Calculated properties

DFT (PBEsol) run on Al1 Ga2 P3 in P3m1, trigonal finished: lattice constant a = 3.853 Å, lattice constant c = 9.436 Å
DFT (PBEsol) run on 2H-SiC in P63mc, N substituting for C, 1 in 18 finished: lattice constant a = 3.079 Å, lattice constant c = 5.026 Å, mean distance from the doped site to its 4 nearest neighbours = 1.908 Å, change in volume per atom = -0.403 %
DFT (PBEsol) run on Bi1 Fe1 V1 in F-43m, cubic, W substitutional on vanadium, 1 in 8 finished: lattice constant a = 5.871 Å, mean distance from the doped site to its 4 nearest neighbours = 2.513 Å, change in volume per atom = 0.707 %
DFT (PBEsol) run on Hf2CoAuSn2 in R3m, Pt substituting for Co, 1 in 4 finished: lattice constant a = 4.417 Å, lattice constant c = 21.62 Å, mean distance from the doped site to its 8 nearest neighbours = 2.720 Å, change in volume per atom = 1.895 %